{"formula": "Cu₃AlTe₄", "sg": "#121", "case": "neutral Cu vacancy (site 1 of 2), 32-atom supercell, referenced to the pure elements", "xc": "r2SCAN+SOC", "remark": "doubtful: it includes the strain energy of another functional's geometry", "formation energy [eV]": 0.90}
{"formula": "Cd₄HgS₄Se", "sg": "#44", "case": "(100) facet, 8.3 Å thick film", "xc": "HSE06", "mean nearest-neighbour distance [Å]": 2.502, "vertical distance between the film's topmost and bottommost nuclei [Å]": 6.800, "shortest interatomic distance d_min [Å]": 2.468}
{"formula": "ordered In₀.₇₅Ga₀.₂₅As", "sg": "#156", "case": "(112̄0) facet, 4.2 Å thick film", "xc": "HSE06", "E_vac − E_CBM [eV]": 3.33}
{"formula": "ordered Sn₀.₁₂₅Ge₀.₇₅Si₀.₁₂₅", "sg": "#38", "case": "neutral Ge-on-Si antisite defect, supercell of 32 atoms", "xc": "HSE06", "calculated widest band gap in the vicinity of the Fermi level [eV]": 0.214, "calculated E_gap (HOMO-LUMO) [eV]": 0.214}
{"formula": "Ga4Al2NP5", "sg": "P3m1", "xc": "HSE06", "calculated widest band gap in the vicinity of the Fermi level [eV]": 0.543, "calculated E_gap (HOMO-LUMO) [eV]": 0.543}
{"formula": "NaLiSeO4", "sg": "I-4", "xc": "PBEsol", "Voigt–Reuss–Hill shear modulus [GPa]": 9.98, "Hill-averaged Young's modulus [GPa]": 27.16, "C11 [GPa]": 49.78, "C12 [GPa]": 28.15, "C13 [GPa]": 27.32}
{"formula": "Pt₂NiAl₃", "sg": "#160", "case": "Ga on the Al site (site 2 of 3), 8.33% Ga doping", "xc": "r2SCAN+rVV10", "density of states N(E) averaged over approximately EF ± 0.4 eV [states/eV per atom]": 0.471}
{"formula": "TiIrAl₂", "case": "film with its surfaces parallel to the (100) planes, ~8 Å thick, outermost Al replaced by Ge", "xc": "r2SCAN", "work function Φ [eV]": 4.35}
{"formula": "Ti₂ZnN", "sg": "#194", "case": "Au on the Ti site, 6.25% Au doping", "xc": "PBEsol+SOC", "density of states N(E) averaged over approximately EF ± 0.4 eV [states/eV per atom]": 0.535}
{"formula": "BaZnTe2O7", "sg": "Ama2", "case": "Sb substituting for Te (6-fold site), 1 in 8", "xc": "r2SCAN", "remark": "doubtful: the moment doesn't fit the electron count, so bands are partly filled on this k-mesh", "cell spin magnetic moment [μ_B]": 0.553, "maximum spin magnetic moment on a single atom [μ_B]": 0.128}
{"formula": "Ba3Mg2", "sg": "P4/mmm", "case": "(101) surface, 16.8 Å film", "xc": "r2SCAN+rVV10", "density of states N(E) averaged over approximately EF ± 0.2 eV [states/eV per atom]": 1.139}
{"formula": "NaAg2Cl3", "sg": "I4/mmm", "case": "(100) surface, 7.8 Å film", "xc": "HISS", "E_vac − E_CBM [eV]": 3.03}